formula  space group  functional  remark  total magnetic moment per atom [μ_B/atom]
KO3  Imm2  r2SCAN  the magnetic order is undecided  0.00
U2Si  C2/m  PBE  -  0.00
NaOH·3H2O  Cm  r2SCAN  -  0.00
PtO2  Fd-3m  HSE06  -  0.00